Calculations on the product complex of the gas-phase ligand exchange Ir(acac)(cod) + Al(CH3)2Cl → Ir(cod)Cl + Al(acac)(CH3)2 (singlet; acac: acetylacetonate, cod: 1,5-cyclooctadiene) with r²SCAN-D4//ωB97X-D3(BJ) (remark: not checked against measurements) yield an enthalpy at 298 K relative to the separated reactants of -163.5 kJ/mol. With ωB97M-V//ωB97X-D3(BJ), we obtain for an intermediate of the gas-phase protolysis TaI5 + (CH3)2NNH2 → Ta(CH3N(CH3)NH)I4 + HI (singlet state, with the old H-N and the new Ta-N as its only reacting bonds) (remark: not checked against measurements) an enthalpy at 298 K relative to the separated reactants of -37.0 kJ/mol. With r²SCAN-D4//ωB97X-D3(BJ), we obtain for the reactant complex of the gas-phase oxidative addition Ru(Me-amd)2(CO) + SiH2Cl2 → RuH(Me-amd)2(SiHCl2)(CO) (singlet; Me-amd: N,N'-dimethylacetamidinate) (remark: not checked against measurements) an enthalpy at 298 K relative to the separated reactants of -73.9 kJ/mol. Calculations on an intermediate of the gas-phase protolysis Mo(CH2CHCH2)4 + HI → Mo(CH2CHCH2)3I + CH3CHCH2 (singlet, whose only reacting bonds are the old Mo-C and the new H-C) with r²SCAN-D4//ωB97X-D3(BJ) (remark: not checked against measurements) yield an enthalpy at 298 K relative to the separated reactants of 19.5 kJ/mol.